When NdPdZn [P-62m] is calculated with r2SCAN meta-GGA, the chroma C* is 8.

When niobium manganese boride (Nb<sub>2</sub>MnB<sub>2</sub>) [P4/mbm, #127] is calculated with r2SCAN meta-GGA, the elastic stiffness C12 is 57.9 GPa.